DFT results

the aqueous-phase hydrolysis of the Mo-O linkage by water in the MoO₂(OH)-OMoO₂OH cluster representing MoO₃ (neat H₂O, hydrolytic route, 2 added explicit H₂O) was studied in r2SCAN-D4/SMD//B3LYP-D4 (remark: this method missed its lab check; the metal has fewer neighbors than in many solids, so may react far more easily than its film; the metal may hold too few waters; ωB97M-V's barriers on metals are below measured ones; forms with a further bridge, which can be much lower, were left out), where its ΔG‡(25 °C, largest rise from reactants or any earlier minimum) equals 33.9 kJ mol⁻¹ and its log10 of the reaction rate per bond in 1/s from the Eyring equation for pure water at 25 °C equals 6.8. An O atom (bonded to 3 In and 1 Zn; 3.85 Å from the defect) at an O vacancy holding one H (charge -1; as H on metal; the missing O was bonded to 4 In; nearest metals In at 2.0 Å, In at 2.0 Å, In at 2.5 Å, In at 2.5 Å and Zn at 3.4 Å) in amorphous oxide with a metal composition of In:Ga:Zn = 10:1:1 was studied in r2SCAN meta-GGA (remark: such values missed their lab check; a learned potential made the glass; it may ionize in a larger cell; metals trap two of the electrons, and in HSE06 such forms are almost never as stable as charge +1), where its NQCC C_Q for ¹⁷O equals 2.25 MHz and its electric field gradient asymmetry parameter equals 0.70. Within LAK ΔSCF on r2SCAN geometries, a Ga atom (with a share of the trapped electrons; neighbours O at 1.90, 1.93 and 1.93 Å; nearest metal Ga at 2.66 Å; 1.64 Å from the defect) at an O vacancy (charge 0; the missing O was bonded to 3 Ga; nearest metals Ga at 1.5 Å, Ga at 1.6 Å, Ga at 2.4 Å, In at 3.4 Å and Ga at 3.4 Å) in amorphous In-Ga oxide (In:Ga = 1:1) (remark: not checked against measurements; a learned potential made the glass) is found to have a Ga 2p binding energy relative to the average for gallium in the defect-free film of -0.36 eV. Within r2SCAN meta-GGA, Ca on Al's site next to a vacancy of Al in wurtzite AlN in P63mc (net spin 2 μB at charge +2 and 1 μB at charge +1) (remark: the same atoms are lower as another defect; such energies were too low in their lab check) is found to have a classical (Franck-Condon) emission energy for radiative electron capture at charge +2 of 4.22 eV and an E_abs for hole photoemission to the valence band from q = +2 (vertical) of 0.69 eV. Within r2SCAN meta-GGA, Au incorporated on the Si sublattice (AuSi) in zinc-blende Si₀.₅Ge₀.₅ in F4̄3m (chemically ordered alloy, most stable configuration at every charge state) (remark: the spin is unsure; not checked against measurements) is found to have a relaxation volume for q = -1, EF at the VBM of 5.1 Å^3, a relaxation volume ΔV_rel of the -1 charge state, Fermi energy at the conduction band edge of 8.0 Å^3, a biaxial strain coefficient of the defect formation energy ((001) plane, tensile positive), lowest value over all orientations, charge state -1, Fermi energy at the valence-band edge of -182 meV/%, a maximum dE_f/dε over defect orientations for biaxial tensile strain in the (001) plane, q = -1, EF at the VBM of 38 meV/%, a strain derivative of the defect formation energy for uniaxial stress along [110] (tensile strain positive), charge state -1, EF at the VBM, minimum over defect orientations of -88 meV/% and a formation energy change per unit tensile strain under [110] uniaxial stress, highest value over orientations, q = -1, EF at the valence band maximum of 18 meV/%. Within HSE06 hybrid DFT, Ba incorporated on the Bi sublattice (BaBi) in Aurivillius-phase SBT in Cmc2₁ (remark: the host's gap is unsure; not checked against measurements) is found to have a (+3/+2) triple donor level above the valence band of 0.91 eV, a (+3/+2) triple donor level below the conduction band of 2.84 eV, a (+2/−1) transition level above the valence band of 1.07 eV and a (+2/−1) transition level below the conduction band of 2.69 eV. Within DFT-LDA, B4 AlN with 2.08% As occupancy of the anion site (fully relaxed Al₄₈N₄₇As supercell) (remark: not checked against measurements) is found to have an a lattice parameter of 3.106 Å and a unit-cell edge c of 4.974 Å. The band of the symmetric Si-C stretch of CH3 bonded to Si (mixed with the symmetric Si-O stretch of O bonded to two Si; one mode per cell) at the reacting site before the step O-SiMe3* + ZrCl4 → O-ZrCl3* + SiMe3Cl (earlier: SiMe3(NMe2) binds at O-H and loses NMe2 as HNMe2) on α-cristobalite SiO2(101) with 4.9 single silanols per nm² (1.6 nm² cell) was studied in r2SCAN+rVV10 (remark: such values missed their lab check in r2SCAN+rVV10; less sure, as it couples to atoms that were held), where its ω_harm equals 600 cm^-1 and its harmonic wavenumber with deuterium substituted for hydrogen equals 545 cm^-1. The ligand transfer F* + BF2Cl → Cl* + BF3, which hands Cl to a top Zn atom (originally bonded to 4 F and 1 O) on fluorine-passivated wurtzite ZnO(101̄0) with 11.9 fluorine atoms per nm² (periodic surface cell, 1.34 nm² in area) was studied in r2SCAN+rVV10 (remark: the surface is metastable, as it has a lower form), where its ΔZPE_ads (before reaction) equals 0.05 eV and its zero-point vibrational energy correction to the overall reaction energy, separated reactants to separated products equals 0.02 eV. a Pca2_1 HfO₂(111) ferroelectric capacitor with Ni(111) electrodes under short-circuit boundary conditions (6 cation layers, mismatch taken up by straining the fcc Ni, abrupt interfaces, no domain walls, P = 0 taken at cubic fluorite) was studied in LDA on r2SCAN+rVV10 geometries (remark: the same calculation in HSE06 missed its lab check), where its Schottky barrier for electrons ΦBn (P away from the contact) equals 1.73 eV, its φBn at the interface where P points from the film into the electrode equals 1.74 eV, its hole barrier height for polarization directed away from the interface equals 2.54 eV and its φBp at the interface where P points from the film into the electrode equals 2.53 eV. Within rev-vdW-DF2, the band of the O-H stretch of hydrogen-bonded OH bonded to two Al (2 modes per cell) at the reacting site before the step O-H* + (O)2MoF4* → (O)3MoF3* + HF (earlier: MoF6 binds at O-H and loses F as HF, then the grafted group loses F as HF to another O-H) on hydroxylated α-Al₂O₃(0001) with a bridging OH density of 15.3 nm⁻² (computational cell 1.4 nm² in area) is found to have a mean internuclear distance r of the bonds taking part in the stretch of 0.980 Å. the elementary step Si₃H₈* → SiH₃SiH₂SiH₂* + H* on the F-precovered (5.1 per nm²) Si-terminated PtSi(011) surface, axes b < a < c (slab area 1.58 × 10⁻¹⁴ cm² per cell) was studied in harmonic transition-state theory on RPBE//rev-vdW-DF2, where its base-10 logarithm of the per-site reverse rate constant in s⁻¹ at 300 °C and unit coverages equals 8.1. Within rev-vdW-DF2, Si₂H₆* → 2 SiH₃* on Si-precovered Ru(101̄5) (5.9 Si/nm²) (slab area 1.35 × 10⁻¹⁴ cm² per cell) (remark: not checked against measurements; an adsorbate has partly split; an adsorbed state may be short-lived; it may split as it lands) is found to have a reaction energy at infinite separation of the adsorbed species of -1.56 eV. Within r2SCAN+rVV10, a free-standing ZrO₂ slab (parent phase: polar orthorhombic Pca21, orientation: (100), cation layers: 6) (polar axis [001], bare (1×2) slab, 1 Mg on Zr sites and 1 oxygen vacancy per 51 Å², dopants in the topmost cation layer) (remark: not checked against measurements; the doped film is only metastable) is found to have an average effective coordination number of Mg of 3.8, an average Mg–ligand distance in the first coordination shell of 1.936 Å, an average Bader effective charge of Mg of 1.67 e, a distance from the O vacancy to the nearest Mg atom of 2.90 Å and a bond-vector change averaged over bonds far from the dopants of 0.01 Å. Ca on In's site in bixbyite In2O3 in Ia-3 (on the In site with 6 O neighbours at a mean 2.18 Å, net spin 1 μB at charge 0 and 0 μB at charge -1) was studied in HSE06 hybrid DFT (remark: the same atoms are lower as another defect; such barriers missed their lab check, and real ones can be far lower), where its classical electron capture barrier at charge 0 from the configuration coordinate diagram equals 0.10 eV. the reaction SiCl2* → SiCl* + Cl* on Si-terminated Mo3Si(110) precovered with 4.4 Cl per nm² (1.35 nm² cell) was studied in rev-vdW-DF2 (remark: this method missed its lab check on clean surfaces' barriers), where its activation barrier relative to the adsorbed reactant equals 0.48 eV, its reverse reaction barrier with respect to separately adsorbed products equals 0.55 eV and its change in transition-state energy from the clean surface, with both energies relative to the gas equals -0.09 eV. Hf incorporated on the Mg sublattice (HfMg) in MgO (magnesia) (charge 0, spin 1, about C2h symmetry, nucleus: O with 6 Mg at 2.10 to 2.11 Å, 3.64 Å from the atom with the most spin, mean of 4 alike) was studied in PBEsol on HSE06 geometries (remark: another electronic state than HSE06's; not a gapped ground state in this method), where its isotropic part of the ¹⁷O hyperfine tensor equals -15.6 MHz, its ¹⁷O dipolar hyperfine coupling T (A∥ = a_iso + 2T) equals -0.32 MHz, its e²qQ/h for ¹⁷O equals 0.22 MHz and its ∫(ρ↑ − ρ↓) dV over the atom's Voronoi cell equals 0.011 electrons. Interstitial Au in cubic La2O3 in Ia-3 was studied in r2SCAN with HSE06 band edges (remark: a lower state may be missing; the carriers may be the host's own), where its zero-phonon energy for electron capture at a centre of charge +3 equals 3.47 eV, its lattice relaxation energy for electron capture by the +3 charge state equals 1.48 eV, its average phonon energy for electron capture in charge state +3 equals 58 meV, its lower bound on the electron–phonon coupling strength (Huang–Rhys S) for electron capture at defect charge +3 equals 25.6, its classical energy barrier to non-radiative electron capture by the defect in charge state +3 equals 0.67 eV and its full width at half maximum of the emission band at 300 K for electron capture at charge +3 equals 0.77 eV. a bilayer of ZrSSe (Se-Zr-S from the bottom) on GaSe in AbbA BcA stacking (sites lettered from the bottom, anions in capitals, strained to a common lattice) was studied in optB86b-vdW (remark: not checked against measurements), where its potential step (top vacuum minus bottom vacuum) equals -70.3 mV, its interlayer shear mode of rigid layers equals 16.0 cm^-1 and its ω_LBM (rigid layers) equals 31.0 cm^-1. Al(CH₃)₃(ads) on Rh(111) at a preadsorbed hfac coverage of 1.3 nm⁻² (1.57 nm² cell, hfac: hexafluoroacetylacetonate) was studied in r2SCAN+rVV10//rev-vdW-DF2 (remark: the same calculation in rev-vdW-DF2 missed its lab check on clean surfaces; an adsorbed state may be short-lived; the slab's lower magnetic state isn't used; the clean surface's cell may differ in width), where its ΔΔE_ads vs. clean surface (positive = weaker binding) equals -0.15 eV. Within ωB97M-V//ωB97X-D3(BJ), gaseous Pt(Me-amd) (name: (N,N'-dimethylacetamidinato)platinum) (remark: not checked against measurements) is found to have an adiabatic ionisation potential (AIP) of 6.24 eV. The F-Nb pair (FO–NbZr) in m-zirconium oxide (charge 0, spin 1, on the O site with 3 Zr at a mean 2.09 Å, about C1 symmetry, nucleus: Zr with 7 O at 2.06 to 2.27 Å, 3.38 Å from the atom with the most spin) was studied in DD-PBE0 on HSE06 geometries (remark: not checked against measurements), where its ⁹¹Zr nuclear quadrupole coupling constant (NQCC) equals -22.5 MHz. An I atom (in H2ISi; bonded to Si, and to Ti of the surface) of the adsorbed product of the step SiH2I2 → SiH2I* + I* on bare TiN(100) (coverage 0.86 per nm²) was studied in PBEsol ΔSCF on r2SCAN+rVV10 geometries (remark: its lab check passed, but had no case like this; the program warned about the relaxation's electronic state; the product may have lower forms), where its I 3d5/2 BE (vs. EF, one-point calibration to experiment) equals 620.16 eV. Within HSE06 hybrid DFT, Al on Zr's site next to C on O's site in HfZrO4 in Pc (polar orthorhombic phase, Hf and Zr in alternate (001) planes, charge 0, spin 1/2, on the O site with 1 Hf and 2 Zr at a mean 2.11 Å, about C1 symmetry, nucleus: Al with 3 O at 1.77 to 1.85 Å and 1 C at 1.94 Å, part of the defect, 1.94 Å from the atom with the most spin) (remark: the isotropic part lacks core polarization) is found to have a ²⁷Al Fermi contact coupling A_iso of -50.4 MHz and a ²⁷Al dipolar hyperfine coupling b (A∥ = a_iso + 2b) of 1.94 MHz.